compound & symmetry & case & functional & remark & result & experiment \\
\hline
trigonal AlGa$_5$Au$_3$ & P3m1 & - & r²SCAN & - & density 9.53 g/cc; formation energy with respect to competing phases 8 meV per atom; cohesive energy of the solid 3.36 eV atom⁻¹; density of states at the Fermi level 0.29 per eV per atom & - \\
orthorhombic VNbSrKO$_6$ & Fddd & (100) slab & r²SCAN & may be polar & surface energy per unit area 0.97 J/m2 & - \\
cubic BiCdLi & F-43m & (111) slab & r2SCAN+D4 & - & surface energy per unit area 0.44 J/m2 & - \\
AgGaSn2Bi4 & I-42m & - & r2SCAN+rVV10 & - & cell volume per atom 35.4 A^3/atom & - \\
hexagonal Ni$_2$Sb$_2$Te$_5$ & P-6m2 & - & r2SCAN+rVV10 & - & total magnetic moment per atom 0.00 μ_B/atom & - \\
monoclinic MnGeBO$_5$ & P2$_1$/m & - & r2SCAN+U & - & maximum local moment m$_{max}$ 3.29 Bohr magnetons; saturation magnetisation μ_0M_s 0.00 T; energy gain of the FM state over the most stable alternative spin configuration -58 meV per magnetic atom & - \\
Ni12Ga7GeAs4 & Pm & (11-1) surface, no spin & r²SCAN & - & surface energy per unit area 1.45 J/m2 & - \\
crednerite MnCuO$_2$ & - & - & r2SCAN+U+rVV10 & - & total magnetic moment per atom 0.00 μ_B/atom & - \\
triclinic PtSi$_2$O$_6$ & P-1 & - & r2SCAN+rVV10 & - & density 4.85 g/cc; formation energy with respect to competing phases 54 meV per atom; cohesive energy of the solid 5.86 eV atom⁻¹ & - \\
FeScSb2O6 & Immm & - & r2SCAN+U+rVV10 & - & cell volume per atom 14.4 A^3/atom & - \\
orthorhombic Sn$_2$NiO$_5$ & Cmcm & - & r2SCAN+U+rVV10 & - & computed smallest direct gap 1.74 eV & - \\
α-As$_2$Te$_3$ & C2/m & - & HSE & - & computed VBM–CBM gap 0.67 eV & band gap 1.0 eV (monoclinic, 0 K) \\
monoclinic TiZrO$_3$ & C2 & - & r2SCAN+U & - & maximum local moment m$_{max}$ 1.12 Bohr magnetons; saturation magnetisation μ_0M_s 0.00 T; energy gain of the FM state over the most stable alternative spin configuration -81.9 meV per magnetic atom & - \\
BaPd5Bi3 & Cmcm & - & r²SCAN & - & shear modulus of elasticity 12 GPa; Young's modulus 34 GPa & - \\
rhombohedral Ga$_2$V$_5$Ti & R3m & - & r²SCAN & - & shear modulus of elasticity 60 GPa; Young's modulus 157 GPa & - \\
Na3As-type Li$_3$P & - & - & r²SCAN & - & shear modulus of elasticity 36 GPa; Young's modulus 84 GPa & - \\